First-principles data

[WC] Ti12InSn3 (space group Pmmm), neutral Ti vacancy (site 4 of 5), 32-atom cell: density of states within about 0.4 eV of the Fermi energy = 1.509 states/eV per atom
[DFT-r2SCAN] SnSi5 (space group Cmc21), point defect V(Sn)^{0}, 36-atom simulation cell, Si-rich chemical potentials: E_form = 4.07 eV
[DFT-PBEsol] ZrPd3 (space group I4/mmm): density of states within about 0.2 eV of the Fermi energy = 0.383 states/eV per atom, mean carrier speed at the Fermi energy = 4.774 10⁵ m/s
[r2SCAN+D3(BJ)] In2Bi2Se5 (space group P-3m1), point defect In(Se)^{0} (next to 3 Bi and 3 In), 36-atom supercell, referenced to the pure elements: E_form = 1.63 eV
[DFT-r2SCAN] CaRh2GaSi (space group P4/nmm), Tl substituting for Ga, 1 in 6: cell parameter a = 4.152 Å, unit-cell parameter c = 10.09 Å, avg. dopant–NN distance (4 neighbors) = 2.687 Å, ΔV_atom/V_atom = 1.711 %
[DFT-PBEsol] LaPd4Sn2 (space group P42/mnm): lowest optical-branch frequency at the BZ center (negative for an imaginary mode) = 43.84 1/cm
[DFT-HSE06] NbPdCu4 (space group F-43m), neutral Nb vacancy, 24-atom cell: density of states within about 0.4 eV of the Fermi energy = 0.316 states/eV per atom
[PBEsol+D3(BJ)] tetragonal bismuth oxybromide (space group P4/nmm), two-dimensional (2D) nanosheet, 3L: VBM depth below vacuum = 7.12 eV [measured: BiOBr (P4/nmm): ionisation energy = 5.94 eV (as-prepared powder, UPS)]
[DFT-r2SCAN] L12 TaCo3, point defect Hf(Co), 1 out of 24 (remark: doubtful): ΔE_sub = 1.27 eV
[TASK] Sc2PAs (space group P63/mmc), (11-20) surface, 9.4 Å film: work function Φ = 3.89 eV
[r2SCAN+rVV10] NiCu2 (space group P-3m1), (10-11) surface, thickness t = 10.2 Å: density of states within about 0.2 eV of the Fermi energy = 0.646 states/eV per atom
[BEEF-vdW] RhAu4, thin film exposing the (101) face, approx. thickness: 10 Å, orientation: {531} (parent cubic basis), substitution: Pt for outermost Au (remark: doubtful): density of states within about 0.2 eV of the Fermi energy = 1.004 states/eV per atom